| compound | symmetry | system | method | remark | substitutional energy [eV] |
|---|---|---|---|---|---|
| γ2-Mn5Al8 | R3m | In substituting for Al (next to 8 Al and 3 Mn), 1 in 16 | r²SCAN | - | 0.85 |
| HfZr$_4$Zn$_5$ | P4/mmm, tetragonal | Ta incorporated on the Hf sublattice (TaHf), substituted fraction x = 1/4 | PET-MAD-S 1.6+D3(BJ) (machine-learned potential) | - | 0.67 |
| hP12-WB$_2$ | P6$_3$/mmc, hexagonal | Ni incorporated on the W sublattice (NiW), substituted fraction x = 1/16 | N12 | doubtful: it includes the strain energy of another functional's geometry | 1.29 |
| ZrSnS$_2$Se$_2$ | C2/m, monoclinic | Te incorporated on the Se sublattice (TeSe) (next to 1 Sn and 2 Zr), substituted fraction x = 1/8 | rVV10 | doubtful: it relaxed to a cell whose proportions differ from the given one's by over 8% | 0.52 |
| InGa$_5$Sb$_6$ | R3, rhombohedral | As incorporated on the Sb sublattice (AsSb) (site 4 of 4), substituted fraction x = 1/24 | r²SCAN | - | -0.11 |
| Hf$_3$ZrS$_7$Se | Pm, monoclinic | Nb incorporated on the Hf sublattice (NbHf) (site 2 of 3), substituted fraction x = 1/6 | r²SCAN+D3(BJ) | doubtful | 2.36 |
| CdZn$_3$O$_4$ | I-42m, tetragonal | Ga incorporated on the Cd sublattice (GaCd), substituted fraction x = 1/4 | PBEsol | - | -1.57 |
| delafossite ScCuO$_2$ | R-3m, rhombohedral | Pt incorporated on the Cu sublattice (PtCu), substituted fraction x = 1/7 | r²SCAN | - | 1.31 |
| Nb3In | Pm-3n | Al substituting for In, 1 in 8 | BEEF-vdW | doubtful: it includes the strain energy of another functional's geometry | -0.99 |
| MoAlB$_4$ | Immm, orthorhombic | S incorporated on the B sublattice (SB), substituted fraction x = 1/16 | PBEsol | doubtful: this method may have relaxed the cell to another structure than the given one | 3.62 |
| Sn8Ge7Si | P1 | Pb substituting for Sn (site 3 of 8), 1 in 16 | r²SCAN | - | 0.44 |
| Ti$_2$Sn | P6$_3$/mmc, hexagonal | Be incorporated on the Sn sublattice (BeSn), substituted fraction x = 1/12 | PET-OMAD-S (machine-learned potential) | - | 1.18 |